Ga-Zn-O in the amorphous phase (Ga:Zn at. ratio 5:1), O atom (bonded to 2 Ga and 1 Zn at 1.79 to 2.20 Å), defect-free, melt-quenched sample 3 by r2SCAN with semicore states (remark: such values missed their lab check; a learned potential made the glass) => ¹⁷O C_Q -5.15 MHz
amorphous oxide with a metal composition of In:Ga:Zn = 1:4:1, O atom (bonded to 1 In and 2 Ga; 3.74 Å from the defect) at an O vacancy holding one H (charge +1; as H on metal; the missing O was bonded to 1 In and 2 Ga; nearest metals Ga at 2.1 Å, In at 2.5 Å, Ga at 2.6 Å, Ga at 3.2 Å and Ga at 3.4 Å) by HSE06 on r2SCAN geometries (remark: such values missed their lab check; a learned potential made the glass) => ¹⁷O C_Q 5.89 MHz